Simulation summary

DFT (PBEsol) predicts that a (110) film of MnPt2Al (about 12 Å thick, with In for the outermost Al) has a work function of 4.5 eV.

HSE06 hybrid DFT predicts that BNbO<sub>4</sub> (110) (space group F-43m, no. 216) (film 5.4 angstroms in thickness) has a theoretical smallest direct gap of 1.516 eV.

B1WC predicts that double perovskite CaHe<sub>2</sub>ZrF<sub>6</sub> has a theoretical widest gap near the Fermi level of 8.886 eV and a theoretical gap between filled and empty levels of 8.886 eV.

r2SCAN+SOC predicts that a Ge-for-Si substitution (Ge<sub>Si</sub>) (next to 3 Ni and 6 Ti) in TiNiSi (space group P-62m, no. 189) (1 out of 9) has a density of states within about 0.4 eV of the Fermi level of 0.601 states/eV per atom.